Simulation summary

Crystal	Space group	Case	Functional	Remark	Result
β-Si3N4(0001) with 6.0 OH and 6.0 NH per nm²	-	tricarbonyl(1,3-cyclohexadiene)ruthenium adsorbed, 1.50 nm² cell	transition-state theory on HSE06-D3(BJ)//r2SCAN+rVV10	not checked against measurements; the slab has a lower form	Arrhenius activation energy E_a,des for desorption of the intact molecule, T = 250 °C 0.56 eV; log10 of the rate constant for non-dissociative desorption in s⁻¹ at 150 °C 11.2; log10 of the rate constant for non-dissociative desorption in s⁻¹ at 250 °C 12.5
In-doped polar orthorhombic HfO2 (Pca2₁) with In on 12.5% of cation sites and charge-compensating vacancies on 3.12% of O sites	-	unstressed, one Hf28In4O62 SQS, uniform polarization inversion, polar → tetragonal → reversed polar	r2SCAN+rVV10	the tetragonal structure is no minimum here, so the path may pass by others	average anion displacement relative to the cations 0.474 angstrom; anion effective charge Z_eff averaged over its displacement -1.95 e
gas-phase ion-pair formation e⁻ + Zr(allyl)Cl3 → ZrCl3⁻ + allyl⁺ + e⁻	-	-	ωB97M-V//ωB97X-D3(BJ)	not checked against measurements; a ground state's spin is unsure	thermochemical reaction threshold ΔE(0 K) 9.32 eV
C	Fd-3m	Hg on C's site, in its lowest form at each charge	DD-r2SCAN	-	diagonal component of the isotropic elastic dipole tensor, P_11 = P_22 = P_33 (charge state +1, E_F at VBM, positive for lattice expansion) 48.2 eV
2H polytype of WS2 (P63/mmc) with arsenic replacing 6.25% of the sulfur (2.3×10²¹ dopant atoms per cm³)	-	layered crystal in bulk form, neutral dopant superlattice, r2SCAN+rVV10 cell parameters of the undoped host, SOC excluded	TASK on r2SCAN+rVV10 geometries	not checked against measurements	energy of the conduction valley at 0.25 of the way from K to H relative to the band edge (undoped host) 0.022 eV
gas-phase dissociative ionization e⁻ + Sn(allyl)Me3 → Sn(allyl)Me2⁺ + CH3 + 2 e⁻	-	-	r2SCAN-D4//ωB97X-D3(BJ)	not checked against measurements	thermochemical reaction threshold ΔE(0 K) 8.79 eV
bare Ir(111)	-	F atom (bonded to Ir of the surface; one of 3 alike) of reacted ClF3 (split into Cl (on Ir) and 3 × F (on Ir)), coverage 0.98 per nm²	PBEsol ΔSCF on r2SCAN+rVV10 geometries	not checked against measurements; other products may be lower	F 1s binding energy shift relative to the average over inequivalent F atoms bonded to Cl in gas-phase ClF3, with the adsorbate-free surface's work function added -5.54 eV
W(110) (clean surface)	-	reaction MeSO3H → CH3O3S* + H* (by C-H scission; MeSO3H = methanesulfonic acid), surface cell area 1.13 nm², p = 10 Pa	transition-state theory on rev-vdW-DF2//r2SCAN+rVV10	this method missed its lab check on sticking probabilities; a lower path may exist; a lower, reacted state exists; with estimated vibrations	common logarithm of the forward reaction rate coefficient (per second, from the adsorbed state) at 250 °C 6.8
CH3N(CH)CHCN(CH3)CH3* dissociation to CH3N(CH)CHCN(CH2)CH3* + H* at the (0001) surface of cobalt	-	-	rev-vdW-DF2	not checked against measurements	ΔE_r (each adsorbed species calculated separately) -0.11 eV
the aqueous conversion of [Ga(C2H3O2)(H2O)5]²⁺ (octahedral, singlet, ligand bound by 1 carboxyl O) to [Ga(C2H3O2)(H2O)4]²⁺ (octahedral, singlet, ligand bound by 2 carboxyl O)	-	balanced by liquid water; ligand, in any protonation state: acetate	ωB97M-V/SMD//B3LYP-D4 with no outer waters	not checked against measurements	Gibbs energy change under standard-state conditions at 25 °C 12.6 kJ/mol
surface reaction CoCl2* + Si* → CoCl* + SiCl* on the Si-terminated CoSi2(111) surface	-	-	rev-vdW-DF2	this method missed its lab check	activation energy relative to the separately adsorbed reactants 0.51 eV
HfO2-on-silicon system with (001) substrate orientation	-	Hf atom (bonded to 5 O at 2.04 to 2.21 Å and 1 Si at 2.93 Å; 1.9 Å from the defect's centre; 2.5 Å into the amorphous HfO2 from the interface) at an O vacancy (charge 0; 0.9 Å into the amorphous HfO2 from the interface) in a stack	r2SCAN ΔSCF on HSE06 geometries	atoms' shifts narrowly missed their lab check; one small model of the interface; the frozen core made Hf's shifts 21% too large in test molecules	Hf 4f core-level shift relative to the same atom in the defect-free structure -0.21 eV
In-Ga-Zn oxide (amorphous, 3:1:1 metal atomic ratio)	-	O atom (neighbours Ga at 1.83 Å (which has 4 O), Zn at 2.05 Å (4 O), In at 2.15 Å (6 O); H at 2.27 Å; 2.27 Å from the defect) at interstitial H (charge 0; as H on metal; nearest metals In at 1.9 Å, Ga at 2.0 Å, Zn at 2.4 Å, In at 3.5 Å and Zn at 3.6 Å)	LAK on r2SCAN geometries	a learned potential made the glass; the structure isn't a minimum in HSE06; this form is never the stable one in HSE06	s-like net spin within the atom's PAW radius 0.003 electrons; p-orbital spin population in the atom's PAW sphere 0.069 electrons
amorphous H12Si108 (a-Si:H, 10 at.% H)	-	one Ne atom, at the bottleneck of one cell, 16-membered Si ring, centered 1.38 Å from the nearest atom of the unperturbed glass, shortest contact Ne–H 2.00 Å	transition-state theory on r2SCAN+rVV10	not checked against measurements; a learned potential made the glass; uncertain by an order of magnitude or more; a real film may be far more permeable	log10 permeability coefficient (mol m⁻¹ s⁻¹ Pa⁻¹) for that cell at 25 °C, dilute gas -30.0; log10 permeability coefficient (mol m⁻¹ s⁻¹ Pa⁻¹) for that cell at 200 °C, dilute gas -24.0; log10 permeability coefficient (mol m⁻¹ s⁻¹ Pa⁻¹) for that cell at 400 °C, dilute gas -21.0
H⁻ formation from gaseous NHBr2 by electron-induced ion-pair dissociation, leaving NBr2⁺	-	-	B2GP-PLYP-D3(BJ)//ωB97X-D3(BJ)	not checked against measurements	thermochemical reaction threshold ΔE(0 K) 12.39 eV
polar orthorhombic (Pca21) ZrO2 with Fe on 6.25% of the cation sites and compensating vacancies on 1.56% of the O sites	-	stress-free, one quasi-random Zr30Fe2O63 cell, uniform polarization reversal with the polar and spacer layers swapping roles	r2SCAN+rVV10	this method missed its lab check; real films switch at far lower fields	E_c,int from the path's maximum slope, forward direction 6.4 MV/cm; backward intrinsic coercive field (maximum-slope estimate from the switching path) 6.1 MV/cm